{"compound": "V3SnO8", "space_group": "P1", "system": "Sb_V (site 3 of 3), sublattice concentration 1/9", "method": "r²SCAN", "total spin magnetic moment of the cell [μ_B]": 9, "maximum atom-resolved spin moment [μ_B]": 1.294}
{"compound": "Sr3NbAl2O9", "space_group": "P-3m1", "method": "MACE-MPA-0 (machine-learned potential)", "G_VRH [GPa]": 85.15, "VRH Young's modulus [GPa]": 216.1, "elastic stiffness coefficient c11 [GPa]": 273.2, "elastic stiffness coefficient c12 [GPa]": 97.22, "elastic stiffness coefficient c13 [GPa]": 97.74, "elastic stiffness coefficient c33 [GPa]": 269.7}
{"compound": "BaAu2P4", "space_group": "Fddd", "system": "(100) facet, film thickness 6.5 Å", "method": "GGA-PBEsol", "average nearest-neighbor distance [Å]": 2.380, "vertical distance between the film's topmost and bottommost nuclei [Å]": 5.576, "shortest interatomic distance d_min [Å]": 2.168}
{"compound": "CaPt4Ag", "space_group": "F-43m", "system": "Cd_Ag, sublattice concentration 1/8", "method": "mBEEF", "remark": "doubtful: it includes the strain energy of another functional's geometry", "ΔE_sub [eV]": -0.53}
{"compound": "Pb7STe6", "space_group": "P-1", "system": "neutral Pb vacancy (site 1 of 4), 28-atom cell, from the pure elements", "method": "GGA-PBEsol", "E_form [eV]": 2.05}
{"compound": "NdAgSn", "space_group": "P63mc", "method": "PBEsol+U+SOC", "D(E) averaged from about 0.2 eV below to about 0.2 eV above EF [states/eV per atom]": 0.185, "maximum atom-resolved spin moment [μ_B]": 2.828, "largest orbital moment magnitude on any atom [μ_B]": 3.388}
{"compound": "MgAg2SiS4", "space_group": "I-42m", "method": "r²SCAN", "E_form [eV/atom]": -0.77}
{"compound": "Ta2RuCo3Ni2", "space_group": "Cmmm", "method": "SevenNet-l3i5 (machine-learned potential)", "G_VRH [GPa]": 59.59, "VRH Young's modulus [GPa]": 165.0, "Γ-point frequency of the computational cell's topmost phonon branch [1/cm]": 259.6, "E_mix (ref. Ta2RuCo5 and Ta2RuNi5, both Cmmm) [meV/atom]": 13.74, "VRH Poisson's ratio": 0.385, "longitudinal wave velocity of the polycrystalline aggregate [km s⁻¹]": 5.072}
{"compound": "Fe2PdAl2B2", "space_group": "Cmmm", "system": "(100) facet, film thickness 7.2 Å", "method": "HISS", "magnetic moment [μ_B/atom]": 0.67}
{"compound": "Sc3Ag3InSe8", "space_group": "R-3m", "method": "HSE", "D(E) averaged from about 0.4 eV below to about 0.4 eV above EF [states/eV per atom]": 0.345}
{"compound": "Cr4AlB6 MAB phase", "system": "In_Al, sublattice concentration 1/4", "method": "r2SCAN+rVV10", "D(E) averaged from about 0.4 eV below to about 0.4 eV above EF [states/eV per atom]": 0.462}
{"compound": "MgHf4N5", "space_group": "I4/m", "method": "MS-B86bl", "remark": "doubtful: it includes the strain energy of another functional's geometry", "E_form [eV/atom]": -1.57}
{"compound": "AuAg4", "space_group": "I4/mmm", "system": "(001) surface, 10.3 Å film", "method": "HSE", "work function [eV]": 4.05}
{"compound": "RbMgIrCl6", "space_group": "P312", "system": "neutral H_i, supercell of 27 atoms", "method": "r²SCAN", "remark": "doubtful: the result may have an error that comes from the set-up or the analysis", "maximum atom-resolved spin moment [μ_B]": 0.323}
{"compound": "MgPtPd2", "space_group": "P4/mmm", "method": "HSE", "D(E) averaged from about 0.4 eV below to about 0.4 eV above EF [states/eV per atom]": 0.588}
{"compound": "CaZn2AlSi", "space_group": "Imm2", "method": "GGA-PBEsol", "E_form [eV/atom]": -0.35}